First-principles data

When one impact of a neutral 25 eV Ne atom on fluorinated monoclinic HfO<sub>2</sub>(-111) at a coverage of 18.3 F nm⁻² (incident along the normal, on a line that passes 1.14 Å from F 1.0 Å above the top and 1.30 Å from Hf 0.5 Å below the top, slab at 0 K, depths below the host's highest atom, negative above it) is calculated with r2SCAN molecular dynamics (remark: one trajectory, not a mean), the distance from the projectile to the nearest atom at 0.8 fs is 2.79 Å, the distance from the projectile to the nearest atom at 5 fs is 2.21 Å, the distance from the projectile to the nearest atom at 9.3 fs is 1.71 Å, the distance from the projectile to the nearest atom at 13.9 fs is 1.48 Å, the distance from the projectile to the nearest atom at 19.1 fs is 1.87 Å and the distance from the projectile to the nearest atom at 24.7 fs is 1.67 Å.
When one impact of a neutral 50 eV Ar atom on Si(100)-(2×1), with one Cl on each dimer atom (incident at 30° from the normal, on a line that passes 1.19 Å from Cl 1.9 Å above the top and 1.03 Å from Si 1.2 Å below the top, slab at 0 K, depths below the host's highest atom, negative above it) is calculated with r2SCAN molecular dynamics (remark: one trajectory, not a mean), the distance from the projectile to the nearest atom at 0.8 fs is 3.67 Å, the distance from the projectile to the nearest atom at 5 fs is 3.07 Å, the distance from the projectile to the nearest atom at 9.2 fs is 2.48 Å, the distance from the projectile to the nearest atom at 13.5 fs is 1.96 Å, the distance from the projectile to the nearest atom at 18 fs is 1.64 Å and the distance from the projectile to the nearest atom at 19 fs is 1.63 Å.
When one impact of a neutral 50 eV Ar atom on β-phase Si<sub>3</sub>N<sub>4</sub>(0001) functionalized with 6.0 OH nm⁻² and 6.0 NH nm⁻² (incident along the normal, aimed at a point 0.1 Å from the highest Si atom, on a line that passes 0.96 Å from O 1.2 Å above the top and 1.84 Å from H 1.1 Å above the top, slab at 0 K, depths below the host's highest atom, negative above it) is calculated with r2SCAN molecular dynamics (remark: one trajectory, not a mean), the distance from the projectile to the nearest atom at 0.8 fs is 3.31 Å, the distance from the projectile to the nearest atom at 5 fs is 2.70 Å, the distance from the projectile to the nearest atom at 9.2 fs is 2.12 Å, the distance from the projectile to the nearest atom at 13.4 fs is 1.67 Å, the distance from the projectile to the nearest atom at 18.9 fs is 1.67 Å and the distance from the projectile to the nearest atom at 25.7 fs is 1.51 Å.
When one impact of a neutral 50 eV Ar atom on bare MgO(100) (incident along the normal, aimed at a point 0.1 Å from the highest atom, which is O, on a line that passes 0.09 Å from O at the top and 0.10 Å from Mg 2.1 Å below the top, slab at 0 K, depths below the host's highest atom, negative above it) is calculated with r2SCAN molecular dynamics (remark: one trajectory, not a mean), the distance from the projectile to the nearest atom at 0.8 fs is 3.52 Å, the distance from the projectile to the nearest atom at 5 fs is 2.87 Å, the distance from the projectile to the nearest atom at 9.2 fs is 2.23 Å, the distance from the projectile to the nearest atom at 13.5 fs is 1.65 Å, the distance from the projectile to the nearest atom at 18.6 fs is 1.36 Å and the distance from the projectile to the nearest atom at 27.3 fs is 1.49 Å.
When one impact of a neutral 25 eV Kr atom on bare TiN(100) slab (incident along the normal, on a line that passes 1.08 Å from N at the top and 1.12 Å from Ti 0.2 Å below the top, slab at 0 K, depths below the host's highest atom, negative above it) is calculated with r2SCAN molecular dynamics (remark: one trajectory, not a mean), the distance from the projectile to the nearest atom at 51.3 fs is 2.06 Å, the distance from the projectile to the nearest atom at 92.9 fs is 2.51 Å, the distance from the projectile to the nearest atom at 157.5 fs is 2.47 Å, the distance from the projectile to the nearest atom at 174.3 fs is 2.72 Å, the distance from the projectile to the nearest atom at 190.5 fs is 3.10 Å and the distance from the projectile to the nearest atom at 219 fs is 4.05 Å.
When one impact of a neutral 25 eV Ne atom on single free-standing layer of hexagonal BN (incident along the normal, on a line that passes 0.71 Å from B at the top and 0.73 Å from N at the top, slab at 0 K, depths below the host's highest atom, negative above it) is calculated with r2SCAN molecular dynamics (remark: one trajectory, not a mean), the distance from the projectile to the nearest atom at 0.8 fs is 3.01 Å, the distance from the projectile to the nearest atom at 5 fs is 2.38 Å, the distance from the projectile to the nearest atom at 9.3 fs is 1.79 Å, the distance from the projectile to the nearest atom at 14.7 fs is 1.26 Å, the distance from the projectile to the nearest atom at 35.5 fs is 2.37 Å and the distance from the projectile to the nearest atom at 52.9 fs is 3.14 Å.
We ran r2SCAN molecular dynamics on one impact of a neutral 5 eV H atom on amorphous Al<sub>2</sub>O<sub>3</sub> bearing F, in a rearranged configuration (incident along the normal, aimed at a point 0.1 Å from the highest Al atom, on a line that passes 0.84 Å from F 1.3 Å above the top and 0.10 Å from Al at the top, slab at 0 K, depths below the host's highest atom, negative above it) (remark: one trajectory, not a mean; a learned potential made the glass) and found that its distance from the projectile to the nearest atom at 0.3 fs is 2.84 Å, its distance from the projectile to the nearest atom at 2.3 fs is 2.24 Å, its distance from the projectile to the nearest atom at 4.4 fs is 1.68 Å, its distance from the projectile to the nearest atom at 6.5 fs is 1.22 Å, its distance from the projectile to the nearest atom at 9.1 fs is 1.06 Å and its distance from the projectile to the nearest atom at 11.4 fs is 1.32 Å.
When one impact of a neutral 25 eV H atom on bare (0001) face of Ru (incident along the normal, on a line that passes 0.77 Å from Ru at the top and 1.30 Å from Ru 2.0 Å below the top, slab at 0 K, depths below the host's highest atom, negative above it) is calculated with r2SCAN molecular dynamics (remark: one trajectory, not a mean; leaves out the loss to the electrons, which may be larger), the distance from the projectile to the nearest atom at 5.7 fs is 1.41 Å, the distance from the projectile to the nearest atom at 6.6 fs is 1.29 Å, the distance from the projectile to the nearest atom at 7.7 fs is 0.83 Å, the distance from the projectile to the nearest atom at 7.8 fs is 0.85 Å, the distance from the projectile to the nearest atom at 9.8 fs is 1.17 Å and the distance from the projectile to the nearest atom at 11.7 fs is 1.60 Å.
We ran r2SCAN molecular dynamics on one impact of a neutral 25 eV H atom on amorphous SiO<sub>2</sub> bearing F, in a rearranged configuration (incident along the normal, on a line that passes 0.56 Å from F 1.4 Å below the top and 0.92 Å from Si 2.3 Å below the top, slab at 0 K, depths below the host's highest atom, negative above it) (remark: one trajectory, not a mean; a learned potential made the glass) and found that its distance from the projectile to the nearest atom at 6.2 fs is 1.22 Å, its distance from the projectile to the nearest atom at 7.2 fs is 0.98 Å, its distance from the projectile to the nearest atom at 19.7 fs is 0.86 Å, its distance from the projectile to the nearest atom at 26.8 fs is 0.58 Å, its distance from the projectile to the nearest atom at 33 fs is 1.65 Å and its distance from the projectile to the nearest atom at 50.6 fs is 2.14 Å.
We ran r2SCAN molecular dynamics on one impact of a neutral 15 eV Ar atom on Si<sub>0.5</sub>Ge<sub>0.5</sub>(100)-(2×1):Cl surface with one Cl bonded to each dimer atom (incident along the normal, aimed at a point 0.1 Å from the highest atom, which is Cl, on a line that passes 0.10 Å from Cl 2.0 Å above the top and 0.75 Å from Ge at the top, slab at 0 K, depths below the host's highest atom, negative above it) (remark: one trajectory, not a mean) and found that its distance from the projectile to the nearest atom at 81 fs is 3.81 Å.